Simulation summary

Task: estimate the ωB97M-V//ωB97X-D3(BJ) result for gaseous TiF3(NCMe) (name: (acetonitrile)trifluorotitanium) (remark: not checked against measurements).
Answer: EA (adiabatic, to the rearranged anion) 1.82 eV

Q: What does PBE0-D3(BJ)//ωB97X-D3(BJ) give for gaseous Fe(cod) (name: (1,5-cyclooctadiene)iron) (remark: not checked against measurements; a ground state's spin is unsure; more diffuse functions might bind the anion more)?
A: The adiabatic EA is 0.22 eV and the anion VDE is 0.28 eV.